At the GGA-PBEsol level, CdPbP₂ (I-42d, no. 122) shows a Hill-averaged shear modulus G_H of 25.04 GPa, an E_VRH of 65.51 GPa, a C11 of 77.28 GPa, a C12 of 46.86 GPa, a C13 of 46.27 GPa and a C33 of 78.25 GPa.

At the DFT-LDA level, ordered Zr₀.₇₅Ti₀.₂₅S₂ (R-3m, no. 166) shows an enthalpy of formation of -1.62 eV per atom.

At the HSE level, HfZr₂Cu (P4/mmm, no. 123) shows a DOS within ~0.2 eV of E_F of 0.577 states/eV per atom, a mean Fermi velocity ⟨v_F⟩ of 3.186 10⁵ m/s, a Hill-averaged shear modulus G_H of 54.99 GPa, an E_VRH of 140.6 GPa, a C11 of 185.3 GPa and a C12 of 55.34 GPa.

According to r²SCAN, InAuI₂ (C2/m, no. 12) (-0.5% uniaxial strain along [100]) has an a-axis length of 10.60 angstrom, a b lattice parameter of 6.167 angstrom, a c-axis length of 5.869 angstrom, a density of 5.835 g/cc, an average nearest-neighbour interatomic distance of 2.683 angstrom and a minimum first-shell coordination distance d_min of Au of 2.599 angstrom.